DFT results

Ca2ZnO3 (Cmc21); r2SCAN with HSE06 band edges; n-type doping limit below the CBM: 0.19 eV
Cu$_4$Zr$_7$S$_{16}$ (R3m), $\mathrm{H_{i}}$; r2SCAN with HSE06 band edges; (+1/0) donor level above the valence band: 1.08 eV; (+1/0) donor level below the conduction band: 0.01 eV
C$_2$H$_3$BF$_4$LiN (P2$_1$/c); r2SCAN+rVV10; layer-to-layer distance in the crystal: 7.53 Å; distance of closest approach between atoms of different layers: 2.54 Å
Ag2PbIrCl8 (P2/m); r2SCAN+rVV10; exfoliation energy per unit area: 15.6 meV/Å^2; E$_{exf}$: 69 meV atom⁻¹; density of states D(E$_F$) of the free-standing layer: 0.58 per eV per atom; work function W of the 2D sheet: 6.71 eV; monolayer total magnetic moment: 0.91 μB per formula unit
Y3Mg2RhIr2In (Amm2), (010) surface, ending in Mg over YRhIn; DFT-r2SCAN; WF: 3.36 eV
rock-salt MgO, interstitial Na diffusion, q=+1; DFT-r2SCAN (remark: this method missed its lab check); E$_m$ (3D): 0.34 eV
Bi2In4S9 (P-3c1), N on S's site, site 12g at 0.03 0.38 0.92; r2SCAN with HSE06 band edges (remark: further charges may be stable); (+3/+2) triple donor level above the valence band: 0.10 eV; (+3/+2) triple donor level below the conduction band: 1.85 eV; (+2/+1) double donor level above the valence band: 0.61 eV; (+2/+1) double donor level below the conduction band: 1.34 eV; (+1/-1) transition level above the valence band: 0.76 eV; (+1/-1) transition level below the conduction band: 1.19 eV
PtSi$_3$As$_2$ (P1), $\mathrm{C_{As}}$, site 1a at 0.94 0.56 0.59; DFT-HSE06; (0/-1) acceptor level above the valence band: 0.00 eV; (0/-1) acceptor level below the conduction band: 0.76 eV
ZnCrN2 (Pna21), (100) surface, ending in ZnCrN2 over ZnCrN2; DFT-r2SCAN; direction-averaged surface stress (tensile positive): -0.7 N/m
La$_2$TiVN$_5$(100) surface (Cmc2$_1$), La$_2$TiVN$_5$ termination above La$_2$TiVN$_5$; DFT-r2SCAN; direction-averaged surface stress (tensile positive): 0.9 N/m
sodalite-type Mg$_4$P$_6$N$_{12}$S, $\mathrm{N_{i}}$; r2SCAN with HSE06 band edges; PL band width W(300 K) for hole capture by the -1 state: 0.71 eV
Cu$_2$Al$_2$Te$_3$Se (C2), $\mathrm{F_{Te}}$, site 2a at 0 0.74 0; DFT-HSE06; (+1/-1) transition level above the valence band: 1.16 eV; (+1/-1) transition level below the conduction band: 0.88 eV